Relaxed structures from a DFT study of Ca on Zr's site next to a vacancy of O in ZrO2 (P21/c)

They can include metastable forms and reference structures, such as a clean host or a free molecule. Learned potentials proposed many of the starting structures, and made any amorphous part.

A periodic cell (CaO95Zr47), relaxed in HSE06:
143
Lattice="-4.2653 -10.3944 -5.2491 4.2653 -10.3944 5.2491 -11.1837 5.1972 5.2491" pbc="T T T"
Zr -3.368 -10.181 -3.74
O -4.951 -9.069 -2.729
O -4.496 -11.711 -2.478
O -4.477 -6.556 -2.513
O -7.721 -9.428 -1.907
O -2.633 -14.726 -1.809
O -2.604 -9.492 -1.847
O -2.62 -4.331 -1.837
Zr -6.051 -10.613 -1.523
Zr -6.037 -5.433 -1.545
Zr -3.835 -13.208 -1.106
Zr -8.958 -8.009 -1.101
Zr -3.801 -8.022 -1.094
O -2.077 -17.423 -0.899
O -7.274 -12.066 -0.766
O -2.124 -12.108 -0.8
O -12.382 -6.915 -0.804
O -7.252 -6.889 -0.784
O -2.09 -6.904 -0.754
O -5.392 -14.336 -0.113
O -0.236 -14.319 -0.14
O -0.246 -9.151 -0.124
O -10.518 -9.133 -0.121
O -5.349 -9.132 -0.105
O -10.512 -3.934 -0.116
O -5.4 -3.95 -0.123
O -0.232 -3.949 -0.122
O -0.132 -19.436 -0.023
O -4.924 -11.665 0.135
O -10.059 -6.461 0.118
O -4.917 -6.476 0.107
O -3.068 -13.883 0.801
O -8.174 -8.718 0.765
O -2.996 -8.717 0.798
O -13.274 -3.528 0.783
O -8.199 -3.489 0.799
O -3.058 -3.546 0.801
Zr -1.302 -18.024 1.074
Zr -6.503 -12.772 1.104
Zr -1.36 -12.811 1.087
Zr -11.637 -7.587 1.084
Zr -6.49 -7.58 1.094
Zr -1.328 -7.561 1.094
Zr -11.634 -2.386 1.106
Zr -6.497 -2.381 1.103
Zr -1.362 -2.36 1.073
Zr 0.876 -10.299 1.369
Zr 0.903 -15.373 1.519
Zr -9.398 -10.185 1.524
Zr -4.234 -10.18 1.533
Zr -9.401 -4.985 1.533
Zr -4.28 -4.983 1.508
Zr 0.902 -4.955 1.52
Zr -4.255 0.209 1.525
Zr -4.252 -15.36 1.556
O -2.571 -16.544 1.793
O -2.502 -11.27 1.834
O -12.829 -6.097 1.825
O -7.693 -6.099 1.836
O -2.568 -6.114 1.833
O -7.697 -0.887 1.83
O -7.691 -11.299 1.854
O -2.581 -0.929 1.882
O -0.688 -14.286 2.478
O -5.814 -14.244 2.52
O -10.969 -9.067 2.501
O -5.793 -9.063 2.51
O -10.961 -3.868 2.514
O -5.837 -3.86 2.503
O -0.68 -3.851 2.507
O -5.825 1.333 2.516
O -5.362 -16.925 2.743
O -0.193 -11.743 2.711
O -0.305 -9.097 2.65
O -10.505 -6.543 2.727
O -5.363 -6.538 2.733
O -0.266 -6.503 2.743
O -5.37 -1.326 2.744
O -10.502 -11.687 2.755
O -5.345 -11.719 2.756
O -10.509 -1.343 2.76
O -8.627 -14.695 3.42
O -3.48 -14.7 3.407
O -8.618 -9.485 3.394
O -3.432 -9.47 3.407
O -8.657 -4.319 3.447
O -3.515 -4.288 3.402
O -8.657 0.893 3.42
Zr -6.937 -15.806 3.731
Zr -12.082 -10.61 3.708
Zr -6.92 -10.611 3.732
Zr -1.76 -10.631 3.734
Zr -12.106 -5.431 3.68
Zr -6.93 -5.418 3.724
Zr -1.836 -5.371 3.702
Zr -12.081 -0.214 3.722
Zr -6.955 -0.214 3.723
Zr -9.827 -8.034 4.129
Zr -4.693 -8.008 4.147
Zr -9.87 2.413 4.143
Zr -9.822 -13.209 4.155
Zr -4.691 -13.21 4.159
Zr 0.484 -13.223 4.167
Zr -9.84 -2.818 4.166
Zr -4.71 -2.806 4.161
Zr 0.337 -7.846 4.254
O -2.975 -12.095 4.45
O -8.13 -12.071 4.477
O 2.081 -12.128 4.531
O -8.142 -6.897 4.46
O -2.978 -6.895 4.467
O -8.137 -1.726 4.453
O -6.262 -9.122 5.131
O -6.273 -3.928 5.122
O -1.15 -9.107 5.162
O -10.988 -6.493 5.302
O -5.806 -6.45 5.331
O -5.791 -11.657 5.374
O -0.666 -11.652 5.365
O -10.991 -11.632 5.365
O -0.657 -6.461 5.375
O -10.949 -1.276 5.384
O -5.811 -1.263 5.37
O -10.888 3.866 5.447
O 1.305 -8.866 5.819
O -9.089 -8.696 6.032
O -3.929 -3.496 6.026
O -9.071 1.695 6.044
O -3.955 -8.68 6.05
O -9.11 -3.494 6.13
Zr -2.278 -7.581 6.379
Zr -7.379 -7.546 6.362
Zr -7.373 -2.376 6.363
Zr -5.154 -10.172 6.788
Zr -5.157 -4.978 6.784
O -8.651 -6.071 7.038
O -8.586 -11.311 7.097
O -3.408 -6.06 7.076
O -8.569 -0.869 7.067
O -6.632 -3.775 7.728
O -6.741 -9.081 7.754
O -6.155 -6.594 7.903
Ca -7.752 -5.379 9.01

A periodic cell (CaO95Zr47, charge -1, net moment 1 μB), relaxed in HSE06:
143
Lattice="-4.2653 -10.3944 -5.2491 4.2653 -10.3944 5.2491 -11.1837 5.1972 5.2491" pbc="T T T"
Zr -3.378 -10.174 -3.733
O -4.949 -9.073 -2.717
O -4.482 -11.734 -2.462
O -4.477 -6.543 -2.511
O -2.58 -4.231 -1.851
O -2.604 -14.696 -1.832
O -7.765 -9.521 -1.839
O -2.603 -9.488 -1.845
Zr -6.046 -10.609 -1.522
Zr -6.062 -5.44 -1.545
Zr -3.803 -13.217 -1.081
Zr -8.964 -8.026 -1.102
Zr -3.812 -8.019 -1.1
O -2.086 -17.306 -0.797
O -7.244 -12.103 -0.811
O -2.117 -12.083 -0.78
O -12.408 -6.893 -0.787
O -7.248 -6.921 -0.804
O -2.117 -6.884 -0.787
O -5.38 -14.326 -0.12
O -0.24 -14.308 -0.123
O -10.532 -9.134 -0.122
O -5.389 -9.135 -0.117
O -0.225 -9.124 -0.126
O -10.508 -3.935 -0.12
O -5.385 -3.945 -0.126
O -0.245 -3.946 -0.111
O -0.145 -19.425 -0.012
O -4.931 -11.658 0.137
O -10.07 -6.468 0.121
O -4.924 -6.46 0.11
O -3.043 -3.463 0.746
O -3.052 -13.887 0.798
O -8.198 -8.692 0.782
O -3.068 -8.687 0.787
O -13.272 -3.541 0.782
O -8.192 -3.485 0.798
Zr -1.317 -17.985 1.087
Zr -6.5 -12.78 1.098
Zr -1.342 -12.768 1.093
Zr -11.653 -7.574 1.096
Zr -6.49 -7.577 1.093
Zr -1.346 -7.583 1.096
Zr -11.635 -2.38 1.106
Zr -6.497 -2.365 1.103
Zr -1.309 -2.422 1.169
Zr -4.254 -15.376 1.531
Zr 0.91 -15.36 1.514
Zr -9.403 -10.173 1.529
Zr -4.257 -10.178 1.532
Zr 0.916 -10.185 1.547
Zr -9.399 -4.978 1.524
Zr -4.241 -4.973 1.516
Zr 0.919 -4.989 1.521
Zr -4.24 0.223 1.512
O -2.543 -16.476 1.827
O -7.694 -11.293 1.831
O -2.556 -11.294 1.836
O -12.851 -6.107 1.845
O -7.686 -6.089 1.817
O -2.54 -6.081 1.827
O -7.693 -0.883 1.829
O -2.514 -0.885 1.77
O -0.682 -14.278 2.497
O -5.813 -14.25 2.506
O -5.827 -9.051 2.502
O -0.772 -9.062 2.478
O -10.97 -9.046 2.505
O -10.958 -3.864 2.509
O -5.809 -3.858 2.491
O -0.66 -3.882 2.521
O -5.821 1.338 2.504
O -0.23 -11.752 2.75
O -10.51 -6.521 2.741
O -5.351 -6.525 2.725
O -0.218 -6.535 2.743
O -5.366 -1.33 2.739
O -5.351 -16.928 2.754
O -10.502 -11.689 2.755
O -5.369 -11.724 2.755
O -10.51 -1.336 2.754
O -8.613 -14.691 3.415
O -3.494 -14.702 3.426
O -8.631 -9.485 3.392
O -3.513 -9.512 3.426
O 1.483 -9.513 3.41
O -8.632 -4.301 3.408
O -3.476 -4.287 3.388
O -8.649 0.907 3.413
Zr -6.931 -15.81 3.726
Zr -12.076 -10.612 3.731
Zr -6.935 -10.61 3.728
Zr -1.782 -10.597 3.713
Zr -12.081 -5.414 3.722
Zr -6.926 -5.418 3.713
Zr -1.785 -5.425 3.729
Zr -12.078 -0.221 3.725
Zr -6.944 -0.212 3.721
Zr 0.384 -13.253 4.141
Zr -9.837 -8.011 4.148
Zr 0.448 -8.02 4.143
Zr -4.693 -2.819 4.147
Zr -9.875 2.409 4.136
Zr -9.832 -13.216 4.158
Zr -4.688 -13.206 4.154
Zr -4.702 -8.011 4.15
Zr -9.834 -2.825 4.158
O -8.129 -6.899 4.439
O -2.987 -6.906 4.448
O -8.131 -12.079 4.475
O -2.974 -12.101 4.459
O -8.131 -1.7 4.453
O -6.256 -9.136 5.126
O -1.123 -9.133 5.137
O -6.26 -3.933 5.109
O -5.805 -6.451 5.33
O -5.795 -11.659 5.377
O -0.638 -11.664 5.361
O -10.943 -11.618 5.366
O -10.976 -6.466 5.357
O -0.675 -6.447 5.38
O -10.949 -1.271 5.37
O -5.796 -1.265 5.366
O -10.996 3.857 5.435
O -9.062 -8.744 5.991
O -3.939 -8.679 6.041
O -9.058 -3.511 6.042
O -3.922 -3.501 6.017
O -9.079 1.689 6.036
O 1.21 -8.671 6.055
Zr -7.378 -7.554 6.36
Zr -2.228 -7.573 6.352
Zr -7.351 -2.38 6.354
Zr -5.144 -10.161 6.779
Zr -5.145 -4.991 6.787
O -8.591 -11.31 7.106
O -8.676 -6.218 7.057
O -3.392 -6.071 7.074
O -8.57 -0.901 7.086
O -6.613 -3.785 7.719
O -6.731 -9.084 7.758
O -6.137 -6.595 7.906
Ca -7.811 -5.361 8.986

A periodic cell (CaO95Zr47, charge -2), relaxed in HSE06:
143
Lattice="-4.2653 -10.3944 -5.2491 4.2653 -10.3944 5.2491 -11.1837 5.1972 5.2491" pbc="T T T"
Zr -3.381 -10.182 -3.73
O -4.951 -9.066 -2.711
O -4.468 -11.709 -2.454
O -4.475 -6.544 -2.511
O -2.598 -14.681 -1.839
O -7.763 -9.51 -1.832
O -2.599 -9.489 -1.839
O -2.603 -4.29 -1.835
Zr -6.043 -10.614 -1.518
Zr -6.037 -5.41 -1.54
Zr -3.812 -13.21 -1.099
Zr -8.953 -8.018 -1.104
Zr -3.812 -8.022 -1.1
O -2.096 -17.286 -0.785
O -7.251 -12.103 -0.8
O -2.116 -12.085 -0.782
O -12.398 -6.902 -0.795
O -7.243 -6.905 -0.8
O -2.11 -6.901 -0.791
O -5.386 -14.317 -0.122
O -0.237 -14.31 -0.133
O -10.522 -9.133 -0.127
O -5.39 -9.134 -0.111
O -0.224 -9.131 -0.125
O -0.218 -3.973 -0.108
O -10.51 -3.937 -0.121
O -5.384 -3.942 -0.107
O -0.158 -19.431 -0.009
O -4.933 -11.658 0.141
O -10.066 -6.465 0.121
O -4.916 -6.465 0.108
O -3.053 -13.888 0.789
O -8.197 -8.685 0.789
O -3.069 -8.694 0.788
O -13.277 -3.54 0.781
O -8.198 -3.485 0.801
O -3.059 -3.483 0.8
Zr -1.319 -17.982 1.092
Zr -6.503 -12.782 1.1
Zr -1.336 -12.776 1.1
Zr -11.653 -7.576 1.091
Zr -6.489 -7.574 1.09
Zr -1.349 -7.582 1.099
Zr -11.64 -2.381 1.103
Zr -6.489 -2.373 1.098
Zr -1.352 -2.387 1.104
Zr -4.246 -15.371 1.53
Zr 0.903 -15.36 1.52
Zr -9.404 -10.173 1.528
Zr -4.257 -10.179 1.536
Zr 0.913 -10.175 1.54
Zr -9.401 -4.979 1.525
Zr -4.256 -4.972 1.516
Zr 0.905 -4.976 1.522
Zr -4.234 0.223 1.51
O -2.543 -16.475 1.835
O -7.692 -11.287 1.831
O -2.559 -11.304 1.841
O -12.834 -6.1 1.843
O -7.684 -6.083 1.816
O -2.546 -6.087 1.827
O -7.693 -0.884 1.829
O -2.524 -0.875 1.814
O -5.812 -14.252 2.506
O -0.686 -14.281 2.473
O -5.829 -9.055 2.504
O -0.783 -9.061 2.479
O -10.965 -9.045 2.499
O -10.958 -3.862 2.508
O -5.821 -3.858 2.505
O -0.665 -3.89 2.517
O -5.817 1.339 2.497
O -10.502 -6.522 2.744
O -5.358 -6.533 2.727
O -0.218 -6.537 2.74
O -5.365 -1.333 2.744
O -5.351 -16.928 2.752
O -10.504 -11.688 2.758
O -5.373 -11.728 2.757
O -0.218 -11.732 2.752
O -10.507 -1.336 2.752
O -8.617 -14.697 3.419
O -3.489 -14.694 3.425
O -8.636 -9.495 3.402
O -3.514 -9.516 3.426
O 1.504 -9.46 3.373
O -8.636 -4.307 3.413
O -3.495 -4.304 3.412
O -8.648 0.909 3.41
Zr -6.933 -15.814 3.724
Zr -12.08 -10.611 3.729
Zr -6.937 -10.613 3.731
Zr -1.777 -10.606 3.714
Zr -12.083 -5.42 3.724
Zr -6.928 -5.42 3.717
Zr -1.784 -5.41 3.719
Zr -12.08 -0.223 3.727
Zr -6.946 -0.209 3.716
Zr -9.838 -8.011 4.148
Zr 0.444 -8.013 4.139
Zr -9.893 2.416 4.144
Zr -9.846 -13.226 4.161
Zr -4.689 -13.207 4.156
Zr 0.483 -13.199 4.18
Zr -4.7 -8.012 4.151
Zr -9.835 -2.821 4.157
Zr -4.697 -2.821 4.154
O -8.118 -6.918 4.425
O -2.982 -6.912 4.443
O -8.129 -1.698 4.449
O -8.132 -12.088 4.466
O -2.986 -12.096 4.464
O -6.256 -9.137 5.128
O -1.12 -9.127 5.13
O -6.266 -3.935 5.117
O -5.803 -6.451 5.33
O -5.8 -11.659 5.377
O -0.659 -11.655 5.37
O -10.945 -11.623 5.368
O -10.975 -6.471 5.355
O -0.677 -6.436 5.378
O -10.951 -1.283 5.373
O -5.8 -1.264 5.372
O -10.923 3.866 5.447
O -9.071 -8.729 6.008
O -3.938 -8.679 6.041
O -9.063 -3.497 6.029
O -3.931 -3.496 6.031
O -9.064 1.683 6.033
O 1.211 -8.671 6.051
Zr -2.228 -7.569 6.347
Zr -7.38 -7.552 6.365
Zr -7.359 -2.379 6.359
Zr -5.143 -10.161 6.784
Zr -5.158 -4.991 6.795
O -8.655 -6.171 7.004
O -8.585 -11.31 7.096
O -3.394 -6.068 7.07
O -8.575 -0.903 7.09
O -6.619 -3.784 7.725
O -6.734 -9.087 7.757
O -6.139 -6.596 7.903
Ca -7.857 -5.413 9.015

A periodic cell (CaO95Zr47), relaxed in DD-r2SCAN (20.6% exact exchange):
143
Lattice="-4.2734 -10.3983 -5.2344 4.2734 -10.3983 5.2344 -11.1317 5.1992 5.2344" pbc="T T T"
Zr -3.373 -10.188 -3.73
O -4.953 -9.068 -2.716
O -4.484 -11.716 -2.478
O -4.467 -6.558 -2.513
O -7.72 -9.451 -1.882
O -2.651 -14.758 -1.781
O -2.622 -9.52 -1.82
O -2.639 -4.358 -1.809
Zr -6.037 -10.612 -1.518
Zr -6.024 -5.429 -1.539
Zr -3.828 -13.207 -1.103
Zr -8.939 -8.005 -1.096
Zr -3.795 -8.018 -1.091
O -2.055 -17.454 -0.922
O -7.239 -12.093 -0.783
O -2.103 -12.137 -0.82
O -12.331 -6.943 -0.823
O -7.218 -6.911 -0.799
O -2.068 -6.931 -0.773
O -5.383 -14.342 -0.106
O -0.242 -14.327 -0.133
O -0.253 -9.154 -0.117
O -10.495 -9.138 -0.114
O -5.342 -9.137 -0.099
O -5.393 -3.953 -0.117
O -0.238 -3.951 -0.115
O -10.488 -3.936 -0.109
O -0.135 -19.447 -0.02
O -4.901 -11.666 0.128
O -10.023 -6.459 0.113
O -4.894 -6.475 0.102
O -3.072 -13.861 0.821
O -8.166 -8.695 0.785
O -3.003 -8.693 0.817
O -13.25 -3.501 0.805
O -8.188 -3.466 0.817
O -3.066 -3.517 0.821
Zr -1.291 -18.034 1.071
Zr -6.478 -12.781 1.102
Zr -1.349 -12.818 1.084
Zr -11.598 -7.594 1.082
Zr -6.465 -7.587 1.092
Zr -1.316 -7.57 1.094
Zr -11.592 -2.389 1.103
Zr -6.471 -2.385 1.099
Zr -1.351 -2.364 1.07
Zr 0.879 -10.303 1.363
Zr 0.906 -15.383 1.515
Zr -9.367 -10.193 1.521
Zr -4.217 -10.187 1.528
Zr -9.368 -4.991 1.528
Zr -4.261 -4.988 1.505
Zr 0.904 -4.962 1.515
Zr -4.239 0.205 1.522
Zr -4.235 -15.369 1.55
O -2.543 -16.53 1.768
O -7.643 -11.277 1.828
O -2.465 -11.245 1.806
O -12.766 -6.072 1.798
O -7.646 -6.076 1.812
O -2.535 -6.09 1.808
O -7.65 -0.862 1.805
O -2.55 -0.907 1.859
O -0.683 -14.286 2.478
O -5.794 -14.247 2.519
O -10.935 -9.068 2.501
O -5.774 -9.063 2.509
O -10.925 -3.866 2.513
O -5.817 -3.857 2.502
O -0.675 -3.849 2.506
O -5.806 1.338 2.514
O -0.312 -9.1 2.641
O -5.329 -16.932 2.73
O -10.455 -11.693 2.743
O -5.31 -11.725 2.742
O -0.169 -11.745 2.7
O -10.456 -6.548 2.714
O -5.33 -6.542 2.721
O -0.246 -6.506 2.729
O -10.461 -1.343 2.747
O -5.337 -1.328 2.732
O -8.606 -14.724 3.433
O -3.472 -14.726 3.416
O -8.597 -9.513 3.407
O -3.427 -9.497 3.418
O -3.509 -4.314 3.416
O -8.636 0.87 3.432
O -8.637 -4.345 3.459
Zr -6.901 -15.805 3.721
Zr -12.033 -10.608 3.698
Zr -6.883 -10.609 3.722
Zr -1.738 -10.626 3.723
Zr -12.055 -5.427 3.67
Zr -6.895 -5.414 3.716
Zr -1.814 -5.368 3.693
Zr -12.031 -0.208 3.714
Zr -6.919 -0.209 3.714
Zr -9.78 -13.208 4.143
Zr -4.661 -13.209 4.147
Zr -9.784 -8.032 4.118
Zr -4.665 -8.005 4.137
Zr -4.681 -2.802 4.15
Zr -9.827 2.421 4.132
Zr 0.496 -13.222 4.154
Zr 0.358 -7.847 4.235
Zr -9.797 -2.812 4.153
O -8.068 -12.1 4.442
O -2.93 -12.122 4.416
O -8.083 -6.923 4.428
O -2.934 -6.921 4.435
O -8.08 -1.749 4.421
O 2.114 -12.156 4.494
O -6.232 -9.126 5.124
O -6.242 -3.931 5.115
O -1.13 -9.11 5.151
O -0.635 -11.653 5.344
O -10.931 -11.636 5.344
O -10.928 -6.492 5.281
O -5.761 -6.449 5.313
O -5.744 -11.656 5.353
O -0.627 -6.459 5.355
O -10.89 -1.273 5.363
O -5.767 -1.26 5.35
O -10.83 3.873 5.424
O 1.317 -8.855 5.815
O -9.058 -8.673 6.038
O -3.911 -3.472 6.031
O -3.937 -8.658 6.054
O -9.076 -3.471 6.131
O -9.039 1.722 6.051
Zr -7.331 -7.553 6.347
Zr -7.327 -2.381 6.347
Zr -2.245 -7.586 6.362
Zr -5.113 -10.179 6.77
Zr -5.117 -4.983 6.767
O -8.58 -6.049 6.999
O -3.353 -6.037 7.036
O -8.499 -0.843 7.026
O -8.515 -11.288 7.056
O -6.697 -9.079 7.74
O -6.587 -3.773 7.712
O -6.103 -6.595 7.88
Ca -7.698 -5.372 8.984

A periodic cell (CaO95Zr47, charge -1, net moment 1 μB), relaxed in DD-r2SCAN (20.6% exact exchange):
143
Lattice="-4.2734 -10.3983 -5.2344 4.2734 -10.3983 5.2344 -11.1317 5.1992 5.2344" pbc="T T T"
Zr -3.385 -10.185 -3.723
O -4.953 -9.074 -2.704
O -4.472 -11.739 -2.462
O -4.465 -6.547 -2.507
O -2.621 -14.727 -1.804
O -7.766 -9.549 -1.812
O -2.619 -9.515 -1.819
O -2.592 -4.253 -1.828
Zr -6.034 -10.609 -1.516
Zr -6.048 -5.435 -1.539
Zr -3.797 -13.217 -1.077
Zr -8.942 -8.024 -1.098
Zr -3.806 -8.018 -1.096
O -2.065 -17.341 -0.816
O -7.209 -12.133 -0.828
O -2.096 -12.113 -0.797
O -12.357 -6.92 -0.803
O -7.211 -6.948 -0.823
O -2.098 -6.908 -0.803
O -5.372 -14.335 -0.113
O -0.246 -14.318 -0.115
O -10.508 -9.14 -0.114
O -5.381 -9.142 -0.11
O -0.233 -9.131 -0.119
O -10.485 -3.939 -0.113
O -5.375 -3.947 -0.118
O -0.251 -3.95 -0.105
O -0.153 -19.44 -0.009
O -4.908 -11.662 0.13
O -10.032 -6.469 0.115
O -4.902 -6.46 0.106
O -3.058 -13.868 0.818
O -8.187 -8.671 0.8
O -3.072 -8.667 0.806
O -13.249 -3.52 0.801
O -8.183 -3.464 0.817
O -3.045 -3.446 0.764
Zr -1.31 -17.998 1.086
Zr -6.475 -12.791 1.096
Zr -1.332 -12.779 1.092
Zr -11.613 -7.584 1.095
Zr -6.466 -7.586 1.091
Zr -1.336 -7.59 1.094
Zr -11.595 -2.387 1.102
Zr -6.472 -2.373 1.101
Zr -1.301 -2.426 1.164
Zr -4.237 -15.388 1.526
Zr 0.912 -15.373 1.511
Zr -9.371 -10.182 1.525
Zr -4.24 -10.187 1.528
Zr 0.917 -10.195 1.545
Zr -9.367 -4.986 1.52
Zr -4.225 -4.982 1.513
Zr 0.92 -4.996 1.519
Zr -4.224 0.217 1.509
O -2.486 -0.865 1.749
O -2.509 -16.457 1.801
O -7.647 -11.274 1.805
O -2.525 -11.275 1.811
O -12.791 -6.088 1.821
O -7.639 -6.066 1.791
O -2.509 -6.061 1.804
O -7.646 -0.861 1.805
O -5.793 -14.254 2.506
O -0.675 -14.281 2.498
O -5.807 -9.053 2.502
O -0.766 -9.061 2.478
O -10.936 -9.05 2.505
O -10.924 -3.864 2.508
O -5.79 -3.859 2.491
O -0.656 -3.88 2.521
O -5.802 1.339 2.505
O -5.318 -16.938 2.74
O -0.214 -11.761 2.735
O -10.454 -11.697 2.742
O -5.335 -11.732 2.741
O -10.462 -6.527 2.728
O -5.317 -6.531 2.712
O -0.198 -6.539 2.73
O -10.46 -1.34 2.741
O -5.331 -1.334 2.726
O -8.592 -14.72 3.426
O -3.487 -14.733 3.438
O 1.467 -9.553 3.43
O -8.609 -9.513 3.402
O -3.505 -9.54 3.437
O -8.611 -4.328 3.42
O -3.47 -4.314 3.4
O -8.626 0.882 3.424
Zr -6.895 -15.812 3.716
Zr -12.025 -10.613 3.722
Zr -6.899 -10.61 3.718
Zr -1.761 -10.597 3.705
Zr -12.031 -5.412 3.712
Zr -6.89 -5.415 3.704
Zr -1.763 -5.423 3.72
Zr -12.027 -0.218 3.715
Zr -6.908 -0.209 3.712
Zr -9.792 -13.219 4.147
Zr -4.66 -13.207 4.143
Zr 0.403 -13.249 4.133
Zr -9.794 -8.01 4.137
Zr -4.673 -8.01 4.138
Zr 0.462 -8.022 4.132
Zr -9.79 -2.822 4.147
Zr -4.664 -2.816 4.137
Zr -9.829 2.413 4.127
O -8.074 -12.107 4.443
O -2.931 -12.13 4.427
O -8.07 -6.927 4.405
O -2.944 -6.932 4.417
O -8.073 -1.726 4.421
O -6.224 -9.142 5.118
O -1.109 -9.138 5.13
O -6.23 -3.938 5.102
O -0.611 -11.666 5.342
O -10.884 -11.624 5.346
O -10.915 -6.467 5.338
O -5.76 -6.453 5.311
O -10.89 -1.27 5.35
O -5.752 -1.264 5.346
O -5.749 -11.662 5.356
O -0.644 -6.45 5.359
O -10.935 3.857 5.411
O -9.026 -8.727 5.993
O -3.92 -8.661 6.045
O -9.028 -3.489 6.049
O -3.904 -3.481 6.021
O -9.045 1.711 6.041
O 1.21 -8.65 6.063
Zr -7.327 -7.565 6.341
Zr -2.196 -7.582 6.336
Zr -7.305 -2.387 6.338
Zr -5.103 -10.172 6.76
Zr -5.106 -4.998 6.77
O -8.604 -6.196 7.016
O -3.34 -6.052 7.035
O -8.501 -0.879 7.047
O -8.522 -11.294 7.068
O -6.686 -9.086 7.742
O -6.574 -3.787 7.705
O -6.084 -6.601 7.883
Ca -7.755 -5.364 8.963

A periodic cell (CaO95Zr47, charge -2), relaxed in DD-r2SCAN (20.6% exact exchange):
143
Lattice="-4.2734 -10.3983 -5.2344 4.2734 -10.3983 5.2344 -11.1317 5.1992 5.2344" pbc="T T T"
Zr -3.388 -10.193 -3.72
O -4.955 -9.069 -2.697
O -4.458 -11.717 -2.455
O -4.465 -6.55 -2.508
O -2.616 -14.714 -1.81
O -7.767 -9.541 -1.802
O -2.616 -9.519 -1.812
O -2.622 -4.32 -1.808
Zr -6.031 -10.615 -1.512
Zr -6.024 -5.407 -1.533
Zr -3.807 -13.211 -1.095
Zr -8.933 -8.017 -1.099
Zr -3.807 -8.022 -1.097
O -2.075 -17.322 -0.804
O -7.215 -12.136 -0.817
O -2.095 -12.117 -0.8
O -12.347 -6.931 -0.811
O -7.207 -6.935 -0.819
O -2.089 -6.93 -0.809
O -5.378 -14.327 -0.114
O -0.243 -14.321 -0.124
O -10.499 -9.141 -0.118
O -5.382 -9.141 -0.104
O -0.232 -9.138 -0.118
O -0.224 -3.977 -0.1
O -10.489 -3.943 -0.114
O -5.376 -3.947 -0.099
O -0.166 -19.445 -0.006
O -4.911 -11.662 0.134
O -10.028 -6.466 0.116
O -4.894 -6.466 0.103
O -3.06 -13.869 0.81
O -8.189 -8.664 0.81
O -3.075 -8.674 0.808
O -13.255 -3.517 0.802
O -8.19 -3.462 0.822
O -3.068 -3.461 0.822
Zr -1.312 -17.996 1.091
Zr -6.478 -12.794 1.099
Zr -1.327 -12.788 1.098
Zr -11.613 -7.586 1.09
Zr -6.465 -7.583 1.089
Zr -1.34 -7.59 1.096
Zr -11.6 -2.389 1.1
Zr -6.464 -2.382 1.096
Zr -1.345 -2.392 1.098
Zr -4.229 -15.384 1.526
Zr 0.904 -15.374 1.518
Zr -9.372 -10.184 1.525
Zr -4.24 -10.19 1.532
Zr 0.916 -10.186 1.537
Zr -9.369 -4.987 1.522
Zr -4.24 -4.981 1.513
Zr 0.905 -4.985 1.519
Zr -4.22 0.217 1.509
O -2.511 -16.457 1.809
O -7.645 -11.267 1.804
O -2.527 -11.286 1.816
O -12.774 -6.081 1.818
O -7.636 -6.059 1.79
O -2.514 -6.066 1.802
O -7.644 -0.862 1.803
O -2.495 -0.853 1.793
O -5.793 -14.257 2.506
O -0.68 -14.285 2.475
O -5.809 -9.058 2.504
O -0.777 -9.06 2.48
O -10.931 -9.049 2.5
O -10.924 -3.863 2.508
O -5.802 -3.859 2.505
O -0.66 -3.889 2.516
O -5.799 1.34 2.499
O -5.318 -16.938 2.738
O -10.456 -11.697 2.745
O -5.339 -11.737 2.743
O -0.2 -11.742 2.736
O -10.455 -6.53 2.73
O -5.325 -6.539 2.714
O -0.199 -6.542 2.727
O -10.458 -1.34 2.739
O -5.331 -1.337 2.731
O -8.597 -14.728 3.432
O -3.484 -14.727 3.439
O -8.617 -9.527 3.415
O -3.507 -9.546 3.438
O 1.488 -9.503 3.394
O -8.617 -4.337 3.428
O -3.491 -4.333 3.425
O -8.626 0.882 3.422
Zr -6.898 -15.817 3.714
Zr -12.03 -10.612 3.719
Zr -6.902 -10.614 3.721
Zr -1.756 -10.607 3.706
Zr -12.032 -5.419 3.714
Zr -6.893 -5.419 3.709
Zr -1.763 -5.409 3.71
Zr -12.03 -0.219 3.718
Zr -6.909 -0.207 3.708
Zr -9.805 -13.228 4.15
Zr -4.661 -13.209 4.145
Zr -9.794 -8.011 4.138
Zr -4.67 -8.013 4.139
Zr 0.458 -8.016 4.129
Zr -9.793 -2.819 4.146
Zr -4.669 -2.82 4.144
Zr -9.846 2.418 4.134
Zr 0.499 -13.197 4.17
O -8.073 -12.119 4.433
O -2.943 -12.128 4.43
O -8.057 -6.952 4.387
O -2.939 -6.941 4.411
O -8.07 -1.727 4.416
O -6.225 -9.144 5.121
O -1.106 -9.134 5.124
O -6.236 -3.941 5.111
O -0.63 -11.657 5.35
O -10.887 -11.629 5.348
O -10.914 -6.473 5.336
O -5.758 -6.453 5.311
O -5.754 -11.663 5.356
O -0.646 -6.439 5.357
O -10.892 -1.282 5.351
O -5.756 -1.264 5.351
O -10.864 3.868 5.422
O -9.039 -8.707 6.015
O -3.92 -8.66 6.045
O -9.035 -3.47 6.038
O -3.913 -3.474 6.036
O -9.03 1.704 6.039
O 1.211 -8.651 6.059
Zr -7.329 -7.563 6.346
Zr -2.196 -7.578 6.33
Zr -7.312 -2.387 6.343
Zr -5.102 -10.173 6.765
Zr -5.119 -4.999 6.777
O -8.575 -6.14 6.955
O -3.342 -6.049 7.03
O -8.515 -11.291 7.055
O -8.505 -0.88 7.05
O -6.689 -9.09 7.742
O -6.579 -3.787 7.711
O -6.085 -6.604 7.879
Ca -7.794 -5.413 8.987
